First-principles data

RPBE//rev-vdW-DF2 predicts that the elementary step Ti(CH<sub>3</sub>)<sub>2</sub>(ads) + H(ads) → Ti(CH<sub>3</sub>)(ads) + CH<sub>4</sub>(ads) on C54-TiSi<sub>2</sub>(131) (Si/Ti termination, axes a < b < c) (remark: the saddle is only one stage's, and another may be higher; DFT didn't follow the whole path) has an E<sub>a</sub> relative to separately adsorbed reactants of 1.38 eV.
r2SCAN+rVV10//rev-vdW-DF2 predicts that the reaction Ti(N(CH3)2)4* + H* → Ti(N(CH3)2)3* + HN(CH3)2* on Si/Ti-terminated Ti5Si3(0001) (remark: the same calculation in rev-vdW-DF2 missed its lab check; run without spin, with rev-vdW-DF2's change with spin added; the program warned about an electronic state; an H atom lies under the surface at this top, so a lower path may exist; a much lower path may exist; only an estimate, as no saddle converged) has an E<sub>a</sub> relative to separately adsorbed reactants of 2.09 eV.
optB88-vdW//rev-vdW-DF2 predicts that the reaction cyclo[CCH2CH2CHCHCH2CH2CH]* + O* → cyclo[CCCH2CH2CHCHCH2CH2]* + OH* on Ir(100) (remark: the same calculation in rev-vdW-DF2 missed its lab check) has an E<sub>a</sub> relative to separately adsorbed reactants of 0.26 eV.
RPBE//rev-vdW-DF2 gives the reaction Ru(C6H6)(chd)* + O* → Ru(cyclo[CH2CHCHCHCHCH])(C6H6)* + OH* on Ru(10-11) (chd: 1,3-cyclohexadiene) an E<sub>a</sub> relative to separately adsorbed reactants of 2.68 eV.
rev-vdW-DF2 gives the reaction Rh(acac)(CO)2* + O* → Rh(CO)2* + CH3C(O)2CHC(CH3)O* on Rh(100) (acac: acetylacetonate) (remark: this method missed its lab check; only an estimate, as no saddle converged) an E<sub>a</sub> relative to separately adsorbed reactants of 2.63 eV.
rev-vdW-DF2 gives the reaction Co(CH2CHCH2)(CO)3* + H* → Co(CO)3* + CH3CHCH2* on Co/Si-terminated CoSi2(110) (remark: this method missed its lab check; an adsorbed state has a lower form, perhaps behind a barrier; the path may rise further; only an estimate, as no saddle converged) an E<sub>a</sub> relative to separately adsorbed reactants of 0.28 eV.
optB88-vdW//rev-vdW-DF2 predicts that the reaction MoH2Cp2* + O* → MoH2(cyclo[CCHCHCHCH])(Cp)* + OH* on Mo(110) (remark: the same calculation in rev-vdW-DF2 missed its lab check; an adsorbate's ring lies on the surface, and has nearly left its metal) has an E<sub>a</sub> relative to separately adsorbed reactants of 1.55 eV.
RPBE//rev-vdW-DF2 gives Al(N(CH3)2)2* + RuF5* → Al(N(CH3)2)2F* + RuF4* on the Al/Ru-terminated RuAl(110) surface (remark: a lower path, on which other bonds change too, may exist) an E<sub>a</sub> relative to separately adsorbed reactants of 0.47 eV.
rev-vdW-DF2 gives the reaction WOCl4* + H* → WOCl3* + HCl* on Si-terminated tetragonal WSi2(112) precovered with 7.2 H per nm² (1.24 nm² cell) (remark: this method missed its lab check on clean surfaces' barriers; the layer rearranges into a higher form than its reference, and a lower one may exist; the barrier may be too high, as the path starts above the reactants' lowest state; the barrier may be too low, as DFT didn't follow the whole path; DFT didn't follow the whole path; further bonds break past the saddle) an E<sub>a</sub> relative to separately adsorbed reactants of 2.03 eV.
r2SCAN+rVV10//rev-vdW-DF2 gives the reaction CCHCHO* + O* → CCHCO* + OH* on the Pt(111) surface (remark: the same calculation in rev-vdW-DF2 missed its lab check) an E<sub>a</sub> relative to separately adsorbed reactants of 1.55 eV.
RPBE//rev-vdW-DF2 gives the reaction Al(CH<sub>3</sub>)<sub>3</sub>* + ZrCl<sub>4</sub>* → Al(CH<sub>3</sub>)<sub>3</sub>Cl* + ZrCl<sub>3</sub>* on Al-terminated D023-ZrAl<sub>3</sub>(110) an E<sub>a</sub> relative to separately adsorbed reactants of 1.58 eV.
r2SCAN+rVV10//rev-vdW-DF2 gives the reaction Ni(Me-amd)2* + H* → Ni(Me-amd)* + HMe-amd* on Al-terminated Ni2Al3(10-11) (HMe-amd: N,N'-dimethylacetamidine, Me-amd: N,N'-dimethylacetamidinate) (remark: the same calculation in rev-vdW-DF2 missed its lab check; the saddle is only one stage's, and another may be higher; a lower path, on which other bonds change too, may exist; the barrier may be far too high, as the path may not begin at the reactant's lowest pose; DFT didn't follow the whole path) an E<sub>a</sub> relative to separately adsorbed reactants of 1.59 eV.
rev-vdW-DF2 predicts that the reaction Cu(CH3)* + H* → Cu* + CH4* on Al/Cu-terminated η2-CuAl(001) (axes b < c < a) (remark: this method missed its lab check; a lower minimum lies just before the saddle) has an E<sub>a</sub> relative to separately adsorbed reactants of 1.10 eV.